Simulation summary

Q: What does r2SCAN on r2SCAN+rVV10 geometries give for an I atom (bonded to Hf of the surface; accepting 2 H bonds from O) of reacted SiI4 (split into I3Si (on Hf and O) and I (on Hf)) on hydroxylated monoclinic HfO2(-111) surface (2.3 terminal OH/nm², 2.3 bridging OH/nm²) (adsorbed at a surface density of 0.76 × 10¹⁴ per cm²) (remark: other products may be lower)?
A: The Q_Bader of I (ground state) is -0.66 e, the final-state partial charge on I from Bader analysis, including the charge of the core hole is 0.07 e and the change in adsorbate Bader electron population from the ground state to the core-hole state (overestimates electron transfer) is 0.23.